Ba₂Cu₂O₃S in Fmmm by DFT-HSE06 (remark: doubtful: the cell and its end members may not have kept one structure) → energy of mixing from BaCuO2 and BaCuS2 in the P4/mmm structure 149.4 meV/atom